{"compound": "Sr3Ca2Bi2O2", "space_group": "P-4m2", "method": "mBEEF", "electron effective mass m* [m_e]": 0.21}
{"compound": "BeHgGeS4", "space_group": "I-4", "method": "PBEsol", "electron effective mass m* [m_e]": 0.19}
{"compound": "K2MnCl4Br2", "space_group": "I4/mmm", "method": "PBEsol", "electron effective mass m* [m_e]": 0.66}
{"compound": "CaAlAsO", "space_group": "P6_3mc", "method": "PBEsol", "electron effective mass m* [m_e]": 0.31}
{"compound": "Pb3GeS4", "space_group": "Amm2", "method": "LDA", "electron effective mass m* [m_e]": 0.22}
{"compound": "ZrSnPtS6", "space_group": "P3m1", "method": "rVV10", "electron effective mass m* [m_e]": 0.55}
{"compound": "Cs2PuBr6", "space_group": "P-3m1", "method": "HISS", "remark": "doubtful", "electron effective mass m* [m_e]": 3.15}
{"compound": "Ba2MgAl2O6", "space_group": "R-3m", "method": "r2SCAN", "electron effective mass m* [m_e]": 0.41}
{"compound": "PbGeSTe", "space_group": "Cm", "method": "TASK", "electron effective mass m* [m_e]": 0.23}
{"compound": "LiO2Cl", "space_group": "C2/c", "method": "r2SCAN", "electron effective mass m* [m_e]": 0.90}
{"compound": "ZnTl2Se4", "space_group": "P-42m", "method": "mBJ", "electron effective mass m* [m_e]": 0.13}
{"compound": "BeZn3O4", "space_group": "P-4m2", "method": "r2SCAN+D3(BJ)", "electron effective mass m* [m_e]": 0.28}
{"compound": "KNaTe", "space_group": "P-62m", "method": "PBEsol", "electron effective mass m* [m_e]": 0.20}
{"compound": "Sc3InGa2N6", "space_group": "P3m1", "method": "r2SCAN", "electron effective mass m* [m_e]": 0.38}
{"compound": "RbLaO2", "space_group": "P6_3/mmc", "method": "LDA", "electron effective mass m* [m_e]": 0.48}
{"compound": "CaZnOSe", "space_group": "P6_3mc", "method": "SCAN", "electron effective mass m* [m_e]": 0.22}
{"compound": "CsPbTlCl6", "space_group": "P312", "method": "r2SCAN+SOC", "electron effective mass m* [m_e]": 1.91}
{"compound": "Sc2InYN4", "space_group": "P2/m", "method": "MN15-L", "electron effective mass m* [m_e]": 0.31}
{"compound": "Y2In2Se3S3", "space_group": "Cm", "method": "r2SCAN+D3(BJ)-ATM", "electron effective mass m* [m_e]": 0.22}
{"compound": "SrCO3", "space_group": "R3m", "method": "r2SCAN", "electron effective mass m* [m_e]": 0.88}
{"compound": "KAuO", "space_group": "I4/mmm", "method": "AK13", "electron effective mass m* [m_e]": 0.52}
{"compound": "KY2NbO6", "space_group": "R3", "method": "r2SCAN", "remark": "doubtful", "electron effective mass m* [m_e]": 3.88}
{"compound": "NaAg2TlCl6", "space_group": "R3", "method": "LDA", "electron effective mass m* [m_e]": 0.41}
{"compound": "Li2SnPbBr6", "space_group": "Pm", "method": "PBEsol", "electron effective mass m* [m_e]": 0.52}